Simulation summary

| Formula | Symmetry | Theory | Theoretical smallest vertical QP gap minus fundamental QP gap (G₀W₀ without e–h interaction) [eV] |
|---|---|---|---|
| As4 I1 K1 O6 | P6/mmm | G₀W₀@r2SCAN | 0.52 |